Simulation summary

orthorhombic La4CrOSe6 [Pmn2_1]
functional: DFT (r2SCAN)
a-axis hole mass mh,a: 1.8 mₑ
mh* (∥ c): 2.1 mₑ